DFT results

KNa2YBr5Cl (P1) | PBEsol | volume 31.7 Å³/atom
Ba2AgSbO6 (I4/m) | MACE-MPA-0 (machine-learned potential) | volume 15.7 Å³/atom